Computed values

* InGaSeS2 [P-3m1]: HSE06 calculated electronic band gap 1.9 eV
* ZnCu₃LiSi₂S₇ [#9]: HSE06 calculated electronic band gap 3.1 eV
* GaTlSe₂ [#140]: r2SCAN+rVV10 calculated electronic band gap 0.7 eV; vs experiment: GaTlSe2 (monoclinic, C2/c): band gap = 1.95 eV (indirect)
* CdW₂ [#67]: r²SCAN calculated electronic band gap 0.0 eV
* rock-salt TlCl [Fm-3m]: r2SCAN+rVV10 calculated electronic band gap 2.5 eV; vs experiment: TlCl (Pm-3m): band gap = 3.22 eV (indirect)
* SrSnSe2 [P21/c]: HSE06 calculated electronic band gap 1.4 eV
* SrLu2Y9Zn2S10 [P4/nmm]: r²SCAN calculated electronic band gap 0.0 eV
* Sc3Ti3C4 [Cm]: r²SCAN calculated electronic band gap 0.0 eV
* Pt₂NiY [#194]: r²SCAN calculated electronic band gap 0.0 eV
* Al₂Ru₃Si [#65]: r²SCAN calculated electronic band gap 0.0 eV
* Ta₃Ga₉Ca₈BaSi₆O₄₂ [#5]: r2SCANh calculated electronic band gap 5.6 eV
* Ca₃LiSbO₆ [#167]: HSE06 calculated electronic band gap 5.5 eV
* MgLiNaSiTe₄ [#82]: HSE06 calculated electronic band gap 2.3 eV
* ZnPbLi₂S₄ [#82]: HSE06 calculated electronic band gap 2.2 eV
* BiCa₂SbO₆ [#14]: HSE06 calculated electronic band gap 3.6 eV
* Ti₄Sb₃Te [#194]: r²SCAN calculated electronic band gap 0.0 eV
* LiSr2Si3 [Fddd]: HSE06 calculated electronic band gap 0.0 eV
* W₁₂In₁₁PdO₄₈ [#8]: r2SCAN+U calculated electronic band gap 1.0 eV
* MgNaP [#129]: HSE06 calculated electronic band gap 2.4 eV
* U₂ScLiO₄Cl₈ [#2]: HSE06 calculated electronic band gap 3.2 eV
* In₈BeZn₄CdPbSe₂₀ [#1]: r2SCAN+rVV10 calculated electronic band gap 0.8 eV
* Th₃AsN₃ [#148]: HSE06 calculated electronic band gap 1.0 eV
* PbAuPdP₂ [#63]: r²SCAN calculated electronic band gap 0.0 eV
* SnRb₂Te₅ [#140]: G0W0 with spin-orbit coupling calculated electronic band gap 1.1 eV